{"compound": "Pb3SiSe", "space_group": "Imma", "system": "on the lattice of Ba3SiSe", "method": "TM", "density of states within about 0.2 eV of the Fermi level [states/eV per atom]": 0.629}
{"compound": "InGa6P4Sb3", "space_group": "Cm", "method": "WC", "calculated band gap [eV]": 0.00}